Calculated properties

[DFT-PBEsol] TaNbCN (P3m1), Se atom occupying a C lattice site (Se_C), 1 in 9: density of electronic states g(E) within roughly 0.4 eV on either side of the Fermi level = 0.363 states/eV per atom